First-principles data

PbIn3Pd12 in Im-3m by DFT (LDA) (remark: doubtful) → density of electronic states g(E) within roughly 0.4 eV on either side of the Fermi level 0.601 states/eV per atom
NbZrHfN3 in Imm2 by DFT-PBE → density of electronic states g(E) within roughly 0.4 eV on either side of the Fermi level 0.347 states/eV per atom
ZnTa2S4 in P-3m1, cadmium incorporated on the zinc sublattice, 1 out of 4 by vdW-DF → density of electronic states g(E) within roughly 0.4 eV on either side of the Fermi level 0.240 states/eV per atom
AlHf in P-6m2 by DFT-PBEsol → density of electronic states g(E) within roughly 0.4 eV on either side of the Fermi level 0.935 states/eV per atom
AlCo4SiO8 in I-4m2 by DFT-PBE → density of electronic states g(E) within roughly 0.4 eV on either side of the Fermi level 0.587 states/eV per atom, spin polarization near the Fermi level -88.40 %, largest local spin magnetic moment μ_spin 2.614 μ_B
orthorhombic PdS2 in Pbca by DFT (LDA) → density of electronic states g(E) within roughly 0.4 eV on either side of the Fermi level 0.168 states/eV per atom
YNi2Ge2 in I4/mmm, neutral H interstitial, 25-atom cell by DFT-PBE → density of electronic states g(E) within roughly 0.4 eV on either side of the Fermi level 0.588 states/eV per atom
GaTi2 in P63/mmc by DFT-PBEsol → density of electronic states g(E) within roughly 0.4 eV on either side of the Fermi level 1.053 states/eV per atom
TlYMg in P-62m by DFT-PBEsol → density of electronic states g(E) within roughly 0.4 eV on either side of the Fermi level 0.338 states/eV per atom
PtCoAl4 in I422 by DFT-PBE → density of electronic states g(E) within roughly 0.4 eV on either side of the Fermi level 0.526 states/eV per atom
Zr3WMo2N6 in P1, neutral W-on-Mo antisite (site 2 of 2), 36-atom cell by DFT (r2SCAN) → density of electronic states g(E) within roughly 0.4 eV on either side of the Fermi level 0.251 states/eV per atom
Cd3Mg5La2 in C222 by r2SCAN+D3(BJ) → density of electronic states g(E) within roughly 0.4 eV on either side of the Fermi level 0.692 states/eV per atom
SnNbHfS6 in P3m1, selenium incorporated on the sulfur sublattice (site 5 of 6), 1 out of 24 by DFT (LDA) → density of electronic states g(E) within roughly 0.4 eV on either side of the Fermi level 0.246 states/eV per atom
AlZrHf in Ima2 by DFT-PBE → density of electronic states g(E) within roughly 0.4 eV on either side of the Fermi level 0.985 states/eV per atom, shear modulus (VRH average) 49.90 GPa, Young's modulus (Voigt–Reuss–Hill average) 129.1 GPa
Pd2SrAs2 in I4/mmm, barium incorporated on the strontium sublattice, 1 out of 5 by DFT-PBE → density of electronic states g(E) within roughly 0.4 eV on either side of the Fermi level 0.471 states/eV per atom
CuBa2O2Se in P4/mmm, phosphorus incorporated on the oxygen sublattice, 1 out of 8 by DFT-PBE (remark: doubtful) → density of electronic states g(E) within roughly 0.4 eV on either side of the Fermi level 0.340 states/eV per atom